DFT results

* bixbyite Y₂O₃, Y vacancy defect paired with a H interstitial, charge -1, spin 1/2, on the Y site with 6 O at a mean 2.28 Å, about C1 symmetry, nucleus: H with 1 O at 0.97 Å, part of the defect, 3.84 Å from the atom with the most spin: PBEsol on HSE06 geometries (remark: this charge is never the stable one) isotropic ¹H hyperfine coupling a -0.04 MHz, axial ¹H hyperfine coupling b (A∥ = a + 2b) 1.01 MHz, net spin on the atom (in its Voronoi cell) -0.001 electrons
* amorphous In-Zn oxide (In:Zn = 1:3), O atom (neighbours Zn at 1.94 Å (which has 4 O), Zn at 2.00 Å (3 O), Zn at 2.00 Å (4 O), Zn at 2.13 Å (4 O); 2.59 Å from the defect) at an O vacancy (charge 0; the missing O was bonded to 4 Zn; nearest metals Zn at 1.6 Å, Zn at 1.8 Å, Zn at 1.9 Å, Zn at 2.1 Å and Zn at 3.5 Å): r2SCAN ΔSCF (remark: not checked against measurements; a learned potential made the glass) core-level O 1s binding-energy shift (relative to its element's mean in the defect-free film) 0.24 eV
* bare Mo(110), band of the skeletal bend at C bonded to three C and Ru (mixed with the rock of CH3 bonded to C; the highest in wavenumber of 3 such; one mode per cell) at the reacting site after the step Ru(dmbd)(CO)3 → Ru(dmbd)(CO)2* + CO* (dmbd = 2,3-dimethylbutadiene), 1.1 nm² cell: DFT (PBEsol) (remark: such values missed their lab check in r2SCAN+rVV10; the product may have lower forms) harmonic wavenumber 589 cm-1
* ordered Ga₀.₁₂₅Al₀.₈₇₅N (Cm, #8), Au interstitial, chemically ordered alloy, elemental reservoirs (Δμi = 0 for all species): hybrid DFT (HSE06) (remark: a lower state may be missing; not checked against measurements) formation energy with Fermi level in mid gap 8.19 eV, most stable charge with Fermi level in mid gap 1 e, formation energy with Fermi level at valence band top (charge +1) 5.58 eV